HSE06 gives a nearest-neighbor Zr<sub>Al</sub>–O<sub>N</sub> pair in AlN (charge -1, spin 1/2, about Cs symmetry, nucleus: Al with 4 N at 1.87 to 1.89 Å, 2.95 Å from the atom with the most spin, mean of 2 alike) (remark: the isotropic part lacks core polarization) an isotropic hyperfine parameter a for ²⁷Al of 6.32 MHz and a ²⁷Al dipolar hyperfine coupling b (A<sub>∥</sub> = a<sub>iso</sub> + 2b) of 0.99 MHz.

PBEsol on HSE06 geometries predicts that a nearest-neighbor Hf<sub>Al</sub>–Hf<sub>Al</sub> pair in α-Al<sub>2</sub>O<sub>3</sub> (charge 0, spin 1, about Ci symmetry, nucleus: Al with 6 O at 1.83 to 1.99 Å, 2.9 Å from the atom with the most spin, mean of 2 alike) (remark: the ground state is unsure; the isotropic part lacks core polarization) has an isotropic hyperfine parameter a for ²⁷Al of 5.53 MHz and a ²⁷Al dipolar hyperfine coupling b (A<sub>∥</sub> = a<sub>iso</sub> + 2b) of 0.37 MHz.